Simulation summary

1. monoclinic Li2SrCr2Se5 [C2/m]: DFT-r2SCAN (remark: the magnetic order is undecided) site magnetic moment (max.) 2.98 μB, μ0M 0.33 T, E(lowest non-FM order) − E(FM) 0.0 meV per magnetic atom